DFT results

r2SCAN+rVV10 predicts that I4/mmm In(001) on I-4 ZnGa2S4(100) has a shortest distance across of 2.63 Å and an interface dipole of -1.38 eV. r2SCAN+rVV10 predicts that a hexagonal YSi2(10-10)/cubic CaS(100) junction, coincidence cell 2 has a shortest distance across of 2.76 Å and an interface dipole of 1.11 eV. r2SCAN+rVV10 gives an orthorhombic Zr2Se(010)/trigonal MgI2(0001) junction a shortest distance across of 3.13 Å. r2SCAN+rVV10 predicts that a trigonal PdTe2(0001)/cubic ZnTe(110) junction has a shortest distance across of 2.71 Å and an interface dipole of 0.106 eV. r2SCAN+rVV10 predicts that a cubic NiSi2(110)/cubic AlP(110) junction has a shortest distance across of 2.31 Å and an interface dipole of 0.246 eV. r2SCAN+rVV10 gives a cubic Ca(110)/cubic SiGe(110) junction a shortest distance across of 2.88 Å and an interface dipole of -1.76 eV. r2SCAN+rVV10 predicts that a cubic Na(100)/cubic CaO(100) junction has a shortest distance across of 2.43 Å and an interface dipole of 1.17 eV. r2SCAN+rVV10 gives a TiSi2(111) [Fddd]/orthorhombic MoO3(100) junction a shortest distance across of 1.63 Å and an interface dipole of -1.96 eV. r2SCAN+rVV10 gives a tetragonal In(110)/hexagonal YSF(0001) junction a shortest distance across of 2.48 Å and an interface dipole of -0.317 eV. r2SCAN+rVV10 predicts that P4/nmm CuMnAs(001) on Pm-3m SrTiO3(100) has a shortest distance across of 1.99 Å and an interface dipole of 0.203 eV. r2SCAN+rVV10 gives an orthorhombic Cu3Al(021)/trigonal MgI2(0001) junction a shortest distance across of 3.11 Å and an interface dipole of 0.701 eV. r2SCAN+rVV10 gives P4/mmm MnGa(001) on Pm-3m KTaO3(100) a shortest distance across of 1.95 Å. r2SCAN+rVV10 gives Fm-3m KH(100) on P-43m Cu3NbS4(100) a shortest distance across of 1.53 Å. r2SCAN+rVV10 predicts that an orthorhombic SrNbO3(010)/cubic MgO(100) junction has a shortest distance across of 2.16 Å and an interface dipole of 0.0526 eV. r2SCAN+rVV10 predicts that a cubic RuAl(100)/cubic BaZrO3(100) junction has a shortest distance across of 2.14 Å and an interface dipole of 0.823 eV. r2SCAN+rVV10 gives a cubic FeCo(110)/tetragonal SrHCl(001) junction a shortest distance across of 2.46 Å and an interface dipole of 1.06 eV. r2SCAN+rVV10 gives a hexagonal Ru(0001)/hexagonal BeO(11-20) junction, coincidence cell 4 a shortest distance across of 2.23 Å and an interface dipole of 0.973 eV. r2SCAN+rVV10 predicts that a tetragonal Gd2BiO2(101)/cubic BeS(110) junction has a shortest distance across of 1.54 Å and an interface dipole of -1.65 eV. r2SCAN+rVV10 predicts that a cubic Lu2O3(110)/cubic C(110) junction has a shortest distance across of 1.45 Å. r2SCAN+rVV10 predicts that P63/mmc Hf3Al3C5(0001) on F-43m AlAs(110) has a shortest distance across of 2.44 Å and an interface dipole of -1.64 eV. r2SCAN+rVV10 predicts that a hexagonal Zn(0001)/cubic Ge(111) junction has a shortest distance across of 2.52 Å and an interface dipole of -0.839 eV. r2SCAN+rVV10 predicts that Pm-3m LaZn(110) on F-43m AlSb(110) has a shortest distance across of 2.62 Å and an interface dipole of -1.02 eV. r2SCAN+rVV10 predicts that R-3m NaTlO2(10-14) on P3221 SiO2(10-11), fit 2 has a shortest distance across of 1.63 Å. r2SCAN+rVV10 gives a cubic Al(111)/orthorhombic Bi2TeO6(111) junction a shortest distance across of 1.70 Å and an interface dipole of 0.174 eV. r2SCAN+rVV10 gives a tetragonal ZrH2(112)/rhombohedral GaF3(01-12) junction a shortest distance across of 2.11 Å and an interface dipole of -4.41 eV. r2SCAN+rVV10 gives P63/mmc Mg(10-11) on C2/m Ga2O3(100) a shortest distance across of 1.97 Å and an interface dipole of 0.0484 eV. r2SCAN+rVV10 predicts that P63/mmc Zr2InN(0001) on Pnma SrSnO3(001) has a shortest distance across of 2.11 Å and an interface dipole of 1.04 eV. r2SCAN+rVV10 gives an orthorhombic Nb2C(100)/rhombohedral BaGeF6(11-20) junction, coincidence cell 2 a shortest distance across of 2.34 Å and an interface dipole of 0.514 eV. r2SCAN+rVV10 predicts that a cubic ScPt3(100)/cubic RbH(100) junction has a shortest distance across of 1.75 Å and an interface dipole of 3.59 eV. r2SCAN+rVV10 predicts that a cubic Al(111)/orthorhombic AlGaN2(110) [wurtzite (10-10)] junction, coincidence cell 2 has a shortest distance across of 1.92 Å and an interface dipole of 0.0646 eV. r2SCAN+rVV10 predicts that an orthorhombic Ni2Si(001)/cubic Na2Te(111) junction, coincidence cell 3 has a shortest distance across of 2.64 Å and an interface dipole of 2.69 eV. r2SCAN+rVV10 gives a cubic RuAl(100)/rhombohedral B6O(10-11) junction a shortest distance across of 1.99 Å and an interface dipole of -0.889 eV.